[r²SCAN] HfAuAl intermetallic (P-6m2), (11-20)-oriented surface, 8.8 Å thick film: density of states within about 0.2 eV of the Fermi energy = 0.835 states/eV per atom